Compound	System	Functional	Remark	Result
cassiterite (SnO<sub>2</sub>)	In on the Sn site adjacent to In on the Sn site, minimum-energy configuration at every charge state	HSE06 hybrid DFT	the supercell may bias an open shell's anisotropy; not checked against measurements	slope of the formation energy with tensile biaxial strain in the (001) plane (charge -1, Fermi level at the valence band top) -141 meV/%; slope of the formation energy with tensile strain under uniaxial stress along [100] (charge -1, Fermi level at the valence band top, minimum over orientations) -31 meV/%; slope of the formation energy with tensile strain under uniaxial stress along [100] (charge -1, Fermi level at the valence band top, maximum over orientations) -28 meV/%
monoclinic ZrO<sub>2</sub>	Cl on the O site adjacent to Nb on the Zr site, minimum-energy configuration at every charge state	r2SCAN meta-GGA	the supercell may bias an open shell's anisotropy; not checked against measurements	slope of the formation energy with tensile biaxial strain in the (001) plane (charge +1, Fermi level at the valence band top) -175 meV/%; slope of the formation energy with tensile strain under uniaxial stress along [100] (charge +1, Fermi level at the valence band top) 36 meV/%